According to DFT (r2SCAN), oxygen interstitial at the 40.5° asymmetric Σ23 grain boundary (5 1̄4 3)/(5̄ 1̄3 6) in body-centered cubic molybdenum (86 sites prescreened with a machine-learned potential, this one at rank 1 from the most stable, 0.66 solute atoms per square nanometre) (remark: not checked against measurements) has an E_seg relative to the most stable site in bulk Mo (negative if bound) of -2.51 eV.